First-principles data

amorphous InGaZnO₄ with a surface OH density of 6.9 nm⁻², surface O atom (bonded to Ga and In, and to Sn of the adsorbate; 0.3 Å below the adsorbate-free surface's top heavy atom) beside the adsorbed product of the step O-SnBr3* + H2O → O-SnBr2(OH)* + HBr (earlier: SnBr4 binds at O-H and loses Br as HBr), surface coverage 0.86 nm⁻² by r2SCAN+rVV10 (remark: one small patch, and a learned potential made the glass; the surface is metastable, as it has a lower form; the product may have lower forms) -> r(O-Ga) 1.89 angstrom, r(O-In) 2.06 angstrom, surface–adsorbate O–Sn bond length 2.10 angstrom